{"compound": "Mo₃ThCs₂O₁₂", "space_group": "Pnnm", "method": "r²SCAN", "distance to the next valence band [eV]": 0.00}
{"compound": "ZnTeO4", "space_group": "C2/c", "method": "r²SCAN", "distance to the next valence band [eV]": 0.00}
{"compound": "C₇H₁₄BiNO₂S₂", "space_group": "P2₁", "method": "r2SCAN+rVV10", "distance to the next valence band [eV]": 0.00}
{"compound": "TlLiCl₄", "space_group": "P-42c", "method": "r2SCAN+rVV10", "distance to the next valence band [eV]": 0.00}
{"compound": "Mo₂AgK₃O₈", "space_group": "P-3m1", "method": "r²SCAN", "distance to the next valence band [eV]": 0.00}
{"compound": "IrScSr₃O₆", "space_group": "R-3c", "method": "r²SCAN", "distance to the next valence band [eV]": 0.10}
{"compound": "LiTlGeF6", "space_group": "P312", "method": "r²SCAN", "distance to the next valence band [eV]": 1.61}
{"compound": "TiCd₆O₈", "space_group": "Fm-3m", "method": "r²SCAN", "distance to the next valence band [eV]": 0.00}
{"compound": "C22H15ClN2", "space_group": "P-1", "method": "r2SCAN+rVV10", "distance to the next valence band [eV]": 0.16}
{"compound": "Ba₄OS₃", "space_group": "Pmm2", "method": "r2SCAN+rVV10", "distance to the next valence band [eV]": 0.00}
{"compound": "Dy₂SmNa₃Se₆", "space_group": "C2/m", "method": "r2SCAN+rVV10", "distance to the next valence band [eV]": 0.00}
{"compound": "Ti₈K₂O₁₇", "space_group": "C2/m", "method": "r²SCAN", "distance to the next valence band [eV]": 0.00}
{"compound": "Sn₂Mg₆Ge", "space_group": "Immm", "method": "r²SCAN", "distance to the next valence band [eV]": 0.01}
{"compound": "ZrLiCsCl₆", "space_group": "P-31c", "method": "r2SCAN+rVV10", "distance to the next valence band [eV]": 0.00}
{"compound": "cadmium metatitanate", "space_group": "Pna2₁", "method": "r²SCAN", "distance to the next valence band [eV]": 0.03}
{"compound": "SnSr₂S₄", "space_group": "Cmmm", "method": "r2SCAN+rVV10", "distance to the next valence band [eV]": 0.16}
{"compound": "NaK₅I₆", "space_group": "C2/m", "method": "r2SCAN+rVV10", "distance to the next valence band [eV]": 0.00}
{"compound": "Zn₂PbF₆", "space_group": "P-31m", "method": "r²SCAN", "distance to the next valence band [eV]": 0.70}
{"compound": "SnInAgSe₃", "space_group": "Cmcm", "method": "r2SCAN+rVV10", "distance to the next valence band [eV]": 0.27}
{"compound": "niobium dioxide fluoride", "space_group": "Imma", "method": "r²SCAN", "distance to the next valence band [eV]": 0.00}
{"compound": "NdPr₂LaN₄", "space_group": "P2/m", "method": "r²SCAN", "distance to the next valence band [eV]": 0.00}
{"compound": "C₁₀H₈FeN₄O₂", "space_group": "P-1", "method": "r2SCAN+rVV10", "distance to the next valence band [eV]": 0.00}
{"compound": "CdNa₂GeSe₄", "space_group": "C2", "method": "r2SCAN+rVV10", "distance to the next valence band [eV]": 0.14}
{"compound": "C₁₅H₂₁NO₂", "space_group": "P-1", "method": "r2SCAN+rVV10", "distance to the next valence band [eV]": 0.01}